First-principles data

N2H4 on (CH3)3CN-precovered Mo(110) (1.7 (CH3)3CN/nm²) (1.75 nm² cell) was studied in RPBE//rev-vdW-DF2 (remark: the same calculation in rev-vdW-DF2 missed its lab check on clean surfaces; the clean surface's cell may differ in width), where its change in E_ads with respect to the pristine surface (positive = less strongly bound) equals 0.13 eV.
Within optB88-vdW//rev-vdW-DF2, NO on EtCp-precovered Ru(0001) (1.9 EtCp/nm²) (1.59 nm² cell) (remark: the same calculation in rev-vdW-DF2 missed its lab check on clean surfaces; the clean surface's cell may differ in width) is found to have a change in E_ads with respect to the pristine surface (positive = less strongly bound) of -0.18 eV.